When a two-dimensional structure of Mn₃PtS₈ [R3̄m] (1L) is calculated with r²SCAN, the conduction band minimum below the vacuum level is 5.4 eV. We ran LDA on the (001) Ba₂SrS₃ surface [Immm] (13.2-Å-thick slab) and found that its conduction band minimum below the vacuum level is 2.1 eV.